Simulation summary

compound  space group  case  functional  remark  result
Ga3As2Sb  R3, rhombohedral  neutral Sb interstitial, 24-atom supercell, elemental reference states  optB88-vdW  doubtful: it includes the strain energy of another functional's geometry  defect formation enthalpy ΔHf 3.54 eV
Ba2Cu4SnGe3  P-4m2  neutral Cu-on-Ge antisite (4-fold site), 30-atom cell, from the pure elements  r²SCAN  -  defect formation enthalpy ΔHf 0.59 eV
Y4Ga2N  I4/mmm  -  PBEsol  -  volume 22.6 Å3/atom
MgYCu4  F-43m  -  WC  -  calculated VBM–CBM gap 0.00 eV
La2CoZnBi  P4/mmm  neutral H interstitial, 30-atom cell, from the pure elements  HSE06  doubtful: it includes the strain energy of another functional's geometry  defect formation enthalpy ΔHf 0.40 eV
ZrPd3Ge2  Pmc21, orthorhombic  Zr-site Na, substitution level 1/4  HSE06  -  D(E) averaged from about 0.4 eV below to about 0.4 eV above EF 0.308 states/eV per atom
Hf8CN7  P2/m, monoclinic  neutral Hf-site vacancy (site 4 of 4), 32-atom supercell, elemental reference states  PET-OMat-S (machine-learned potential)  -  defect formation enthalpy ΔHf 4.52 eV
Ni3Cu(100) slab  Imm2, orthorhombic  6.1-Å-thick slab  HSE06  doubtful: it includes the strain energy of another functional's geometry  surface energy per unit area 1.41 J/m2